Calculations on Al2GaB2P3N2 (space group Imm2, #44) with PET-MAD-S 1.6 (machine-learned potential) (remark: doubtful: the cell and its end members may not have kept one structure) yield an energy relative to the composition-weighted average of GaAl2B2N5 and GaAl2B2P5 in their Imm2 forms of 421.1 meV atom⁻¹.